Within LDA, Fe3Mn5N2 in I4/mmm (remark: doubtful: it includes the strain energy of another functional's geometry) is found to have a formation energy referenced to the Pm-3m phases of Mn4N and Fe4N of -72.93 meV/atom.